Calculated properties

When a (001) slab of B20 CoSi (8.8 Å thick) is calculated with PBE (remark: doubtful: it includes the strain energy of another functional's geometry), the surface energy is 1.9 J/m².
When the (11-20) surface of Li4Cl3Br (space group R-3m) (9.3 Å film) is calculated with PBEsol, the ionization energy is 6.0 eV.